Simulation summary

NaCo2(SO3)2(OH)·H2O in P-1, triclinic / r2SCAN+U+rVV10 / elastic constant C11: 134 GPa / elastic constant C12: 38.4 GPa / elastic constant C13: 32.8 GPa / elastic constant C22: 72.5 GPa / elastic constant C23: 41.4 GPa / elastic constant C33: 90.0 GPa
Sn2ZnY3 in Pnma, orthorhombic / DFT (r2SCAN) / electron occupation of the 4d subshell per yttrium atom: 2.1 / Y 4d-band center vs. E_F (occupied states): -1.81 eV / electron occupation of the 3d subshell per zinc atom: 9.9 / Zn 3d-band center vs. E_F (occupied states): -7.68 eV / electron occupation of the 5s subshell per tin atom: 1.4 / Sn 5s-band center vs. E_F (occupied states): -7.76 eV